First-principles data

Crystal & Symmetry & System & Theory & V/N [Å³ per atom] \\
\hline
CSi$_7$ & Amm2, No. 38 & +0.5% uniaxial deformation along [010] & PBEsol & 17.4 \\
Pb2CuWO6 & I4/m & - & PBEsol & 12.6 \\